DFT results

According to rev-vdW-DF2, Rh2NbCa (110) (space group P4/mmm, #123) (4.4 Å slab) (remark: doubtful: it includes the strain energy of another functional's geometry) has an E_surf of 1.4 J m-2.

According to HSE06, Ni5Nb (space group F-43m, #216) has an electronic DOS in a window of about ±0.4 eV centered on the Fermi energy of 0.472 states/eV per atom.

At the MACE-MPA-0 (machine-learned potential) level, Ni7Pt2Mn2 (space group C2/m, #12) shows a V/N of 12 A^3/atom.

At the HSE06 level, AlInAg2Te4 (space group I-4, #82) shows a computed largest energy gap near the Fermi level of 1.556 eV and a computed HOMO-LUMO energy gap ΔEHL of 1.556 eV.

At the HSE06 level, BiMgRb (100) (space group P4/nmm, #129) (7.4 Å slab) shows an E_surf of 0.4 J m-2.

At the PBEsol level, a neutral Pd-on-Zr antisite in ZrPdSb (space group Pnma) (24-atom cell, from the pure elements) shows a defect formation enthalpy ΔHf of 1.3 eV.

At the PET-OMat-S (machine-learned potential) level, Co2La4Si3Ge (space group Cm, #8) shows an incompressibility of 75 GPa.

According to r2SCAN, In_{Ge} in Sc4Ge3 (space group I-43d, #220) (substituted fraction x = 1/12) (remark: doubtful: the average over energy may be far from the value at the Fermi level itself, and can even change the other way) has an electronic DOS in a window of about ±0.4 eV centered on the Fermi energy of 0.358 states/eV per atom.

At the r2SCAN level, neutral V_{Pt} (site 4 of 5) in Cu3Pt5 (space group P1, #1) (supercell size: 24 atoms) shows an average displacement of first-nearest-neighbor atoms away from the defect site of -0.046 Å and a maximum host-atom displacement of 0.072 Å.

According to vdW-DF3-opt2, NiIrScMg (110) (space group F-43m, #216) (4.4 Å slab) has an electronic DOS in a window of about ±0.2 eV centered on the Fermi energy of 0.449 states/eV per atom.

At the HSE06 level, a neutral Ca-on-La antisite in CaLaY2Ru (space group P4/mmm) (30-atom cell) shows an electronic DOS in a window of about ±0.4 eV centered on the Fermi energy of 0.753 states/eV per atom.

At the HSE06 level, GaIn2Mg3Ba3 (space group P-62m, #189) shows a computed bandgap energy of 0.0 eV.

At the HSE06 level, LaAuAl3Ga3 (space group P4mm) (remark: doubtful: it includes the strain energy of another functional's geometry) shows a formation energy per atom of -0.5 eV per atom.

According to HSE06, Rb6TeSF2 (space group Fm-3m, #225) has a formation energy per atom of -1.7 eV per atom.

According to r2SCAN+SOC, Ga_{Ge} in PtIrBa2Ge (space group P4/nmm, #129) (Ga doping level: 25%) has an electronic DOS in a window of about ±0.4 eV centered on the Fermi energy of 0.358 states/eV per atom.

At the PBEsol level, Zr_{Co} (site 1 of 2) in C14 Laves phase Co2Ta (substituted fraction x = 1/24) (remark: doubtful: two programs disagree under PBEsol) shows a total spin magnetic moment of the cell of 4.767 Bohr magnetons.